compound	symmetry	system	theory	remark	net moment [μB/atom]	expt.
Heusler MnCo2Ge	-	uniaxially strained by +0.8% along [111]	HSE06	-	1.40	unstrained MnCo2Ge (Fm-3m): saturation moment per atom 1.27 μB (low temperature compared to Tc, SQUID magnetometry)
Ba2Er2O5	C2/m	+1.5% (010) biaxial strain	PBEsol	-	0.67	-
TiHf4	R-3m	-	LDA	-	0.00	-
Cu4MnSe4	I-42m	at 16 GPa	LDA	-	0.33	-
Ir2CoGa	P4/mmm	-	optB86b-vdW	not the ground state	0.34	-
MgRuSn2O6	C2/m	-	LDA	-	0.04	-
MgV2I6	C2/m	-	HISS	-	0.67	-
Zr2CoIr3In2	C222	+3% (010) biaxial strain	HSE06	-	0.17	-
MnCoAl	P4/nmm	-	optB88-vdW+SOC	-	0.50	-
LaMn2SbAs	Cmcm	-	PBEsol	-	0.78	-
CoCuPt8	Cmmm	-	mTASK	-	0.53	-
NaFe2IO6	R3	-	vdW-DF2	-	0.00	-